r2SCAN+rVV10 shifted to the HSE06 gap predicts that C3H7N9O (P21/c) has a refractive index in the long-wavelength limit of 1.76, an ε∞ of 3.08, a real refractive index (589 nm) of 1.80, a long-wavelength Δn of 0.441, a double refraction for 589 nm light of 0.510 and an Abbe number (νd) of 20. r2SCAN+rVV10 shifted to the HSE06 gap gives triclinic C10H13NO3 (No. 2) a refractive index in the long-wavelength limit of 1.85, an ε∞ of 3.42, a real refractive index (589 nm) of 1.94, a long-wavelength Δn of 0.437, a double refraction for 589 nm light of 0.556 and an Abbe number (νd) of 11.